Calculated properties

compound & space group & system & method & remark & calculated band gap [eV] \\
\hline
Cd2HgSeTe2 & I-4m2 & - & PBEsol+D3 & doubtful: the gap is so narrow that the bands may be crossed or inverted & 0.14 \\
ordered HfNiGe0.5Si1.5 & Pm & -2% uniaxial deformation along [100] & GGA-PBE & - & 0.00 \\